Formula & Symmetry & Theory & Result \\
\hline
NiCrTiS$_{4}$ & Imma, #74 & r2SCAN meta-GGA & electrons per atom (filled shells, S 3p) 4.7; band centre from the Fermi level (filled shells, S 3p) -4.06 eV \\
antiperovskite Nd$_{3}$InC & - & r2SCAN meta-GGA & electrons per atom (filled shells, Nd 5d) 2.0; band centre from the Fermi level (filled shells, Nd 5d) -1.56 eV; electrons per atom (filled shells, In 5s) 1.2; band centre from the Fermi level (filled shells, In 5s) -4.95 eV; electrons per atom (filled shells, In 5p) 2.5; band centre from the Fermi level (filled shells, In 5p) -0.90 eV \\
TiFeNiGa & F-43m & r2SCAN meta-GGA & electrons per atom (filled shells, Ga 4s) 1.2; band centre from the Fermi level (filled shells, Ga 4s) -7.63 eV; electrons per atom (filled shells, Ga 4p) 2.8; band centre from the Fermi level (filled shells, Ga 4p) -3.51 eV \\
Ac2Ag2In & Cmmm & r2SCAN meta-GGA & electrons per atom (filled shells, Ac 6d) 2.2; band centre from the Fermi level (filled shells, Ac 6d) -2.20 eV; electrons per atom (filled shells, Ac 5f) 0.3; band centre from the Fermi level (filled shells, Ac 5f) -2.19 eV; electrons per atom (filled shells, Ag 4d) 9.7; band centre from the Fermi level (filled shells, Ag 4d) -5.25 eV \\